Simulation summary

formula	space group	theory	remark	result
Sc4Ga2Ge3O15	Cc	r2SCAN+rVV10	doubtful	hole effective mass mh* harmonically averaged over directions 3.489 m_e
CaSrSO	I4_1md	DFT-r2SCAN	-	hole effective mass mh* harmonically averaged over directions 0.998 m_e
AgSbS2	Pnma	r2SCAN+SOC	-	hole effective mass mh* harmonically averaged over directions 1.423 m_e
InCuSrS3	P2_1/m	DFT-r2SCAN	doubtful	hole effective mass mh* harmonically averaged over directions 1.240 m_e
Cd2Pb4O4Br3Cl	P1	DFT (LDA)	-	hole effective mass mh* harmonically averaged over directions 1.108 m_e
CaSr3CdO5	Cm	DFT-PBEsol	doubtful	hole effective mass mh* harmonically averaged over directions 1.204 m_e
ZrHf3Se8	R-3m	HSE06+D3(BJ)	-	hole effective mass mh* harmonically averaged over directions 0.255 m_e; frequency of the highest optical mode at Γ in the computed cell 247.0 cm^-1; excess enthalpy over a mechanical mixture of R-3m ZrSe2 and R-3m HfSe2 0.476 meV per atom
Al2InScN4	C2/m	HISS	doubtful	hole effective mass mh* harmonically averaged over directions 0.695 m_e
ZnMgSiGeP4	I-4	DFT-HSE06	-	hole effective mass mh* harmonically averaged over directions 0.339 m_e; excess enthalpy over a mechanical mixture of I-4 MgZnSi2P4 and I-4 MgZnGe2P4 1.773 meV per atom
Be2Si2AsP3	C2	GAM	-	hole effective mass mh* harmonically averaged over directions 0.320 m_e; G_Hill 71.62 GPa; polycrystalline Young's modulus (Hill) 169.2 GPa; frequency of the highest optical mode at Γ in the computed cell 568.9 cm^-1; excess enthalpy over a mechanical mixture of I-42d BeSiP2 and I-42d BeSiAs2 7.552 meV per atom; Poisson's ratio from the Hill-averaged bulk and shear moduli 0.181
Pb6S2Te3Se	Cm	HISS	-	hole effective mass mh* harmonically averaged over directions 0.146 m_e; excess enthalpy over a mechanical mixture of P-3m1 Pb3STe2 and P-3m1 Pb3SSe2 5.317 meV per atom
Sn4ZrS10	C2/m	rVV10	-	hole effective mass mh* harmonically averaged over directions 0.401 m_e; G_Hill 20.01 GPa; polycrystalline Young's modulus (Hill) 50.68 GPa; Poisson's ratio from the Hill-averaged bulk and shear moduli 0.266